DFT results

PBEsol Born charges gives the cell's unreacted Si-H bonds (9, held in place) around the step SiH3* → SiH* + H2(g) (at two bonded surface atoms (Si-SiH3 and Si-H)) on otherwise H-covered Si(110) (1.3 nm² cell) (remark: not checked against measurements; the product may have lower forms; rough, from few k-points) a summed infrared intensity of their stretches (after the step, field normal to the surface) of 49 km/mol.